DFT results

Crystal; Symmetry; Case; Functional; Remark; Calculated band gap [eV]
O₃PbZr; Amm2, #38; -1.6% isotropic strain within the (001) plane; WC; -; 2.6
Cd₂MgO₄Zn; P3m1, #156; -4.5% isotropic strain within the (0001) plane; PBE+U; doubtful: so small a gap may close between the k-points; 0.0